First-principles data

carbon at the Σ5 [001](310) symmetrical tilt grain boundary in fcc copper, interstitial, 4.95 solute atoms/nm²; LAK + Landauer transport (remark: the same calculation in r2SCAN missed its lab check on pure metals' clean boundaries); specific resistance added to the clean boundary's 0.589 fΩ m²; specific resistance 0.747 fΩ m²; mean electron reflection probability 46.0 %; Landauer conductance per area 0.6161 ×10¹⁵ S/m²